| Compound | System | Theory | Remark | Log10 of the net rate per site in s⁻¹, ignoring competing reactions (150 °C) | Log10 of the net rate per site in s⁻¹, ignoring competing reactions (250 °C) | Log10 of the net rate per site in s⁻¹, ignoring competing reactions (350 °C) |
|---|---|---|---|---|---|---|
| amorphous SiO2 surface with an OH density of 4.1 nm⁻² | reaction O-H* + Hf(NMe2)4 → O-Hf(NMe2)3* + HNMe2 (Hf(NMe2)4 = tetrakis(dimethylamido)hafnium) at a full inhibitor layer of butanoic acid (bound by nPrCOOH + OH* → C4H7O2* + H2O; 3.4 per nm²), less one molecule per cell,, 1.45 nm² cell, gas at 10 Pa | transition-state theory on r2SCAN+rVV10 | not checked against measurements; from a constrained structure, not a true saddle; one patch of a glass that a learned potential made; the slab has a lower form; the true top may be higher; with estimated vibrations | 3.0 | 1.5 | 0.4 |